DFT (r2SCAN) run on HfRuGe (hafnium ruthenium germanide) (Pnma), +0.5% biaxial strain in the (100) plane finished: longest Ru bond length in the first coordination shell = 2.538 Å, (100) out-of-plane strain = -0.428 %
DFT (r2SCAN) run on ZrRuSi (Pnma), +1.2% uniaxial strain along [001] finished: longest Ru bond length in the first coordination shell = 2.526 Å, average strain perpendicular to the loading direction = -0.492 %